Computed values

cubic Zn4SeS3 (P-43m, cubic), N_i, alloy with ordered site occupancies / r2SCAN / net atomic charge of N from Bader analysis, defect charge state +1 -1.26 e / net atomic charge of N from Bader analysis, defect charge state 0 -1.19 e / net atomic charge of N from Bader analysis, defect charge state -1 -1.42 e